Computed values

compound; symmetry; system; method; density of states within about 0.2 eV of the Fermi level [states/eV per atom]
Sc2IrCoGa4; Amm2; +1% biaxial strain in the (001) plane; SCAN+rVV10; 0.611
TaPd7; No. 225; -; optB86b-vdW; 0.836